Simulation summary

r2SCAN meta-GGA gives CaAl2SiSn (space group P3m1) a mass density of 3.396 g/cm3, a ⟨d_NN⟩ of 2.686 angstrom, an a of 4.294 angstrom, a c of 7.376 angstrom and a ⟨d⟩ from the Ca site to its 6 NNs of 3.135 angstrom. r2SCAN meta-GGA predicts that WGeSi (space group Fdd2) has a mass density of 11.08 g/cm3, a ⟨d_NN⟩ of 2.626 angstrom, an a of 4.660 angstrom, a lattice constant b of 9.054 angstrom, a c of 8.084 angstrom and a ⟨d⟩ from the W site to its 10 NNs of 2.671 angstrom.